First-principles data

With r2SCAN meta-GGA, we obtain for monoclinic TlSr2RuO6 [No. 12] a largest sphere-integrated spin magnetic moment of 1.59 Bohr magnetons.

With r2SCAN+rVV10, we obtain for tetragonal NiFeTe2 [No. 115] a N(E_F) including spin-orbit coupling of 0.82 per eV per atom.